α-PbO2-type (TiO2)_8 cell with 1 × Mg_Ti and 1 × V_O, lowest arrangement found, stress-free, space group P1 by r2SCAN+rVV10 (remark: not checked against measurements; the α-PbO2-type cell's phonons weren't tested) => shortest crystallographic axis length 4.557 Å, intermediate lattice parameter 4.953 Å, largest lattice constant 5.508 Å, volume per formula unit 31.06 Å³, maximum atomic offset with respect to the ideal structure 0.40 Å
anatase TiO2 supercell of 8 formula units with 2 La and 1 W substituting for Ti, lowest arrangement found, stress-free, space group P1 by r2SCAN+rVV10 (remark: not checked against measurements; the anatase cell is probably only metastable; the anatase cell is partly reconstructed) => shortest crystallographic axis length 3.796 Å, intermediate lattice parameter 3.929 Å, largest lattice constant 10.830 Å, volume per formula unit 39.65 Å³, maximum atomic offset with respect to the ideal structure 1.34 Å
4H polytype of LaScO3, stress-free, space group P31c by r2SCAN+rVV10 (remark: not checked against measurements; the 4H hexagonal cell's phonons weren't tested) => shortest crystallographic axis length 5.748 Å, intermediate lattice parameter 5.748 Å, largest lattice constant 9.878 Å, volume per formula unit 70.65 Å³, maximum atomic offset with respect to the ideal structure 0.83 Å
anatase TiO2 with 2 Bi for Ti and 1 O vacancy in 16 formula units, lowest arrangement found, stress-free, space group P-1 by r2SCAN+rVV10 (remark: not checked against measurements; the anatase cell is partly reconstructed) => shortest crystallographic axis length 3.747 Å, intermediate lattice parameter 3.833 Å, largest lattice constant 9.975 Å, volume per formula unit 35.79 Å³, maximum atomic offset with respect to the ideal structure 1.24 Å
Te-doped brookite TiO2 (1 Te on Ti sites per 8 f.u.), stress-free, space group P1 by r2SCAN+rVV10 (remark: not checked against measurements; the brookite cell's phonons weren't tested) => shortest crystallographic axis length 5.220 Å, intermediate lattice parameter 5.470 Å, largest lattice constant 9.351 Å, volume per formula unit 33.37 Å³, maximum atomic offset with respect to the ideal structure 0.48 Å
α-PbO2-type TiO2 with 1 La for Ti and 1 P for Ti in 8 formula units, lowest arrangement found, stress-free, space group P1 by r2SCAN+rVV10 (remark: not checked against measurements; the α-PbO2-type cell is probably only metastable; the α-PbO2-type cell is partly reconstructed; the α-PbO2-type cell's phonons weren't tested) => shortest crystallographic axis length 4.876 Å, intermediate lattice parameter 5.215 Å, largest lattice constant 5.706 Å, volume per formula unit 35.67 Å³, maximum atomic offset with respect to the ideal structure 1.05 Å
alpha-PbO2-type polymorph of TiO2 with 1 aluminum and 1 phosphorus co-substituted for titanium in every 8 formula units, lowest arrangement found, stress-free, space group C2 by r2SCAN+rVV10 (remark: not checked against measurements; the α-PbO2-type cell's phonons weren't tested) => shortest crystallographic axis length 4.452 Å, intermediate lattice parameter 4.798 Å, largest lattice constant 5.361 Å, volume per formula unit 28.63 Å³, maximum atomic offset with respect to the ideal structure 0.23 Å
TiO2 in the α-PbO2 structure with 1 Ti replaced by Ge in a cell of 8 formula units, stress-free, space group C2 by r2SCAN+rVV10 (remark: not checked against measurements; the α-PbO2-type cell's phonons weren't tested) => shortest crystallographic axis length 4.514 Å, intermediate lattice parameter 4.871 Å, largest lattice constant 5.468 Å, volume per formula unit 30.06 Å³, maximum atomic offset with respect to the ideal structure 0.08 Å